Calculated properties

Within PBEsol, an NbOI2-type monolayer of NbOBr2 (at -2% strain along the metal-oxygen chain axis with the other axis held, relaxed from a polar start) (remark: the same calculation in r2SCAN+rVV10 missed its lab check; it has no polar well) is found to have a polar displacement of the metals along the metal-oxygen chain axis of -0.001 Å. Within LDA, an NbOI2-type monolayer of NbOCl2 (at +2% biaxial strain, relaxed from a polar start) (remark: the same calculation in r2SCAN+rVV10 missed its lab check) is found to have a polar displacement of the metals along the metal-oxygen chain axis of 0.137 Å. ML NbOI<sub>2</sub> (NbOI<sub>2</sub> structure) (+2% equibiaxial strain, relaxation seeded with a polar structure) was studied in r2SCAN+rVV10 (remark: this method missed its lab check), where its polar displacement of the metals along the metal-oxygen chain axis equals 0.182 Å.